Al₂NP in #31 by r2SCAN+D4 → ΔE_f -0.91 eV/atom
D019 AlZr₃ by HSE → D(E) averaged from about 0.2 eV below to about 0.2 eV above E_F 0.467 states/eV per atom
WMo₂STe₄Se in #8 by r2SCAN+rVV10 → Se–neighbour distance averaged over the 3 closest atoms 2.539 Å, Te–neighbour distance averaged over the 3 closest atoms 2.716 Å
CsLiCdSe2 in I-4m2 by MACE-MPA-0+D3(BJ) (machine-learned potential) → lowest optical-branch frequency at the BZ center (negative for an imaginary mode) 51.64 cm⁻¹